Computed values

formula, symmetry, case, functional, remark, result, measured
trigonal BaCa2F6 (barium calcium fluoride), P-3m1, "(10-10) face, film 10.5 angstroms in thickness", PBEsol, -, electron affinity χ 1.19 eV, -
monoclinic Co2GaAs (cobalt gallium arsenide), P21, "(001) face, film 9.4 angstroms in thickness", PBE, -, mean NN distance 2.347 Å; film thickness measured between the outermost atomic centers 7.970 Å; minimum distance between any two atoms 2.306 Å, -
Lu2Pt2BiSb, R3m, "(11-20) surface, 9.2 Å film", PBE, -, electron affinity χ 3.37 eV, -
ilmenite-type LiNbO3 (0001), -, film 18.9 angstroms in thickness, PBEsol, -, VBM depth below vacuum 6.75 eV, -
cubic Al3GaSb4 (aluminum gallium antimonide), P-43m, -, PBE+D3, -, ΔHf -0.18 eV atom⁻¹, -
monoclinic HfO2, -, "neutral Hf self-interstitial (Hf_i), 24-atom supercell", HSE06@PBE, -, calculated maximum gap around the Fermi energy 3.361 eV; calculated energy separation between the highest filled and lowest empty states 0.836 eV, "undoped HfO2 (monoclinic, P21/c): band gap 5.7 eV"
rock-salt NiH (110), -, film 15.8 angstroms in thickness, revPBE, -, E_vac − EF 3.97 eV, -
In2ScGa3N6, Cm, -, MACE-MPA-0 (machine-learned potential), -, volume per atom 13.6 Å3/atom, -
Ta2AsPO10, C2, -, r2SCAN, -, CBM effective mass 0.89 m0, -
tetragonal HfTiC2 (hafnium titanium carbide), P4/mmm, "Mn-on-Ti substitution (MnTi), dopant: Mn, 25%", LDA, "doubtful: the average over energy may be far from the value at the Fermi level itself, and can even change the other way", D(E) averaged from about 0.4 eV below to about 0.4 eV above EF 0.212 states/eV per atom, -
trigonal Zr4Al2CN, P-3m1, "neutral N-site vacancy (VN), 32-atom supercell", PBEsol, -, mean radial displacement of the defect's first coordination shell (positive outward) 0.061 Å; greatest distance moved by any host atom 0.063 Å, -
hexagonal MoVS4 (molybdenum vanadium sulfide), P-6m2, "neutral vanadium-site vacancy (v_V), 24-atom supercell", PBE+D3(BJ), -, mean radial displacement of the defect's first coordination shell (positive outward) 0.074 Å; greatest distance moved by any host atom 0.088 Å, -